{"formula": "MgCd2S3", "sg": "Cm", "case": "neutral Cd vacancy (site 4 of 4), 36-atom cell", "xc": "AM05", "remark": "doubtful: the moment doesn't fit the electron count, so bands are partly filled on this k-mesh", "net spin moment of the cell [μB]": 1.557, "largest spin moment on one atom [μB]": 0.179}
{"formula": "wolframite NiWO4", "case": "Sc_W, 1 in 4", "xc": "r2SCAN+rVV10", "remark": "not the ground state", "net spin moment of the cell [μB]": 5, "largest spin moment on one atom [μB]": 1.604}
{"formula": "defect chalcopyrite ZnGa2Se4", "sg": "I-4", "case": "Bi_Zn, 1 in 5", "xc": "GGA-PBEsol", "net spin moment of the cell [μB]": 0.926, "largest spin moment on one atom [μB]": 0.197}
{"formula": "MnAt2", "sg": "C2/m", "case": "neutral Mn interstitial, 36-atom cell", "xc": "rVV10", "remark": "doubtful: the moment doesn't fit the electron count, so bands are partly filled on this k-mesh", "net spin moment of the cell [μB]": 4.31, "largest spin moment on one atom [μB]": 4.445}
{"formula": "wolframite-type NiMoO4", "case": "P_Ni, 1 in 4", "xc": "r2SCAN+rVV10", "remark": "not the ground state; doubtful", "net spin moment of the cell [μB]": 5, "largest spin moment on one atom [μB]": 1.592}
{"formula": "hexagonal BaTiO3", "sg": "P63/mmc", "case": "P_O (site 1 of 2), 1 in 18", "xc": "PBEsol+SOC", "remark": "doubtful", "net spin moment of the cell [μB]": 0.207, "largest spin moment on one atom [μB]": 0.060, "largest orbital moment on one atom, in size [μB]": 0.000}
{"formula": "ScRhZn4", "sg": "F-43m", "case": "neutral Sc-on-Rh antisite, 24-atom cell", "xc": "r²SCAN", "remark": "doubtful", "net spin moment of the cell [μB]": 0.370, "largest spin moment on one atom [μB]": 0.118}
{"formula": "α-CdP2", "case": "Fe_Cd, 25% Fe", "xc": "optB86b-vdW+U", "net spin moment of the cell [μB]": 4, "largest spin moment on one atom [μB]": 3.562}
{"formula": "BiNbO4", "sg": "P-1", "case": "Zn substituting for Bi (6-fold site), 1 in 4", "xc": "r2SCAN+D3(BJ)-ATM", "net spin moment of the cell [μB]": 1, "largest spin moment on one atom [μB]": 0.199}
{"formula": "MgCdZnSe3", "sg": "P3m1", "case": "P_Se (next to 1 Cd and 3 Mg), 1 in 12", "xc": "DFT-LDA", "remark": "doubtful", "net spin moment of the cell [μB]": 0.000, "largest spin moment on one atom [μB]": 0.000}
{"formula": "TiV3O8", "sg": "Pm", "case": "Vac_O^0 (site 4 of 8), 24-atom cell", "xc": "r²SCAN", "net spin moment of the cell [μB]": 8, "largest spin moment on one atom [μB]": 1.325}
{"formula": "beta-GaS", "sg": "P63/mmc", "case": "Mn substituting for Ga, 1 in 16", "xc": "rVV10", "net spin moment of the cell [μB]": 4, "largest spin moment on one atom [μB]": 3.588}
{"formula": "ordered Ga0.875Al0.125As", "sg": "R3", "case": "Si_Ga (site 3 of 3), 1 in 14", "xc": "r²SCAN", "net spin moment of the cell [μB]": 0.926, "largest spin moment on one atom [μB]": 0.097}
{"formula": "Sc2MnS4", "sg": "C2/m", "case": "Fe substituting for Mn, 1 in 4", "xc": "r²SCAN", "net spin moment of the cell [μB]": 1, "largest spin moment on one atom [μB]": 4.415}
{"formula": "SrLa2Ni9", "sg": "R-3m", "case": "Sr_La^0, 36-atom cell", "xc": "r²SCAN", "remark": "doubtful", "net spin moment of the cell [μB]": 6.03}
{"formula": "CePdGa6", "sg": "P4/mmm", "case": "Ce_Ga^0 (next to 5 Ga), 32-atom cell", "xc": "r²SCAN", "remark": "doubtful: the cells may be in different spin or electronic states, so their differences needn't come from the stated change", "net spin moment of the cell [μB]": 4.719}
{"formula": "double perovskite Sr2InSbO6", "case": "Sr_Sb^0, 40-atom cell", "xc": "r²SCAN", "net spin moment of the cell [μB]": 3, "largest spin moment on one atom [μB]": 0.360}
{"formula": "wurtzite BeO", "sg": "P63mc", "case": "Ge substituting for O, 1 in 24", "xc": "LAK", "net spin moment of the cell [μB]": 2, "largest spin moment on one atom [μB]": 0.793}
{"formula": "cubic perovskite SrSiO3", "case": "Lu_Sr, 1 in 8", "xc": "GGA-PBEsol", "remark": "doubtful", "net spin moment of the cell [μB]": 0.406, "largest spin moment on one atom [μB]": 0.023}
{"formula": "ordered Cd0.5Zn0.5S", "sg": "Cm", "case": "V_Cd^0 (site 2 of 2), 32-atom cell", "xc": "r²SCAN", "remark": "doubtful: the moment doesn't fit the electron count, so bands are partly filled on this k-mesh", "net spin moment of the cell [μB]": 1.749, "largest spin moment on one atom [μB]": 0.246}
{"formula": "RbScIn2Cl6", "sg": "R3", "case": "Cl_i^0, 30-atom cell", "xc": "N12", "remark": "doubtful", "net spin moment of the cell [μB]": 0.000, "largest spin moment on one atom [μB]": 0.000}
{"formula": "tetragonal PbTiO3", "case": "Cr_Ti, 1 in 8", "xc": "GGA-PBEsol", "net spin moment of the cell [μB]": 2, "largest spin moment on one atom [μB]": 1.560}
{"formula": "ICl", "sg": "Cm", "case": "S_Cl (2-fold site), 1 in 16", "xc": "r2SCAN+D3(BJ)", "net spin moment of the cell [μB]": 1, "largest spin moment on one atom [μB]": 0.424}
{"formula": "Cs2ThBr5I", "sg": "I4mm", "case": "V_Br^0 (3-fold site), 36-atom cell", "xc": "r2SCAN+D3(BJ)-ATM", "net spin moment of the cell [μB]": 1, "largest spin moment on one atom [μB]": 0.363}
{"formula": "α-AgGaO2", "sg": "R-3m", "case": "Ru substituting for Ga, 1 in 7", "xc": "GGA-PBEsol", "net spin moment of the cell [μB]": 1.074}
{"formula": "La3SiN3O2", "sg": "Fmm2", "case": "F_O (14-fold site), 1 in 8", "xc": "GGA-PBEsol", "remark": "doubtful", "net spin moment of the cell [μB]": 0.287, "largest spin moment on one atom [μB]": 0.018}
{"formula": "BeCdO2", "sg": "I-42d", "case": "N_O, 12.5% N", "xc": "PBEsol+SOC", "net spin moment of the cell [μB]": 0.999, "largest spin moment on one atom [μB]": 0.455, "largest orbital moment on one atom, in size [μB]": 0.008}
{"formula": "L12 Pt3Sn", "sg": "Pm-3m", "case": "Ru substituting for Sn, 1 in 8", "xc": "GGA-PBEsol", "remark": "doubtful", "net spin moment of the cell [μB]": 4.37}
{"formula": "Ga8TeSe5S2", "sg": "P3m1", "case": "neutral S-on-Ga antisite (site 7 of 8), 48-atom cell", "xc": "BEEF-vdW", "net spin moment of the cell [μB]": 0.910, "largest spin moment on one atom [μB]": 0.212}
{"formula": "CsSr2Nb3O10", "sg": "P4/mmm", "case": "Mo_Nb (6-fold site), 1 in 6", "xc": "GGA-PBEsol", "remark": "doubtful", "net spin moment of the cell [μB]": 0.125, "largest spin moment on one atom [μB]": 0.056}
{"formula": "tetragonal scheelite BiVO4", "case": "Mn_V, 1 in 4", "xc": "TASK", "net spin moment of the cell [μB]": 2, "largest spin moment on one atom [μB]": 1.978}
{"formula": "chalcopyrite CdGeP2", "case": "Fe_Cd, 1 in 8", "xc": "PBEsol+U", "net spin moment of the cell [μB]": 4, "largest spin moment on one atom [μB]": 3.517}